First-principles data

germanium ditelluride (P3̄m1, trigonal) was studied in r²SCAN+D4, where its shear modulus equals 10 GPa and its Young's modulus equals 28 GPa.
Within r2SCAN meta-GGA, KCdAs (P4/nmm, tetragonal) is found to have a shear modulus of 17 GPa and a Young's modulus of 44 GPa.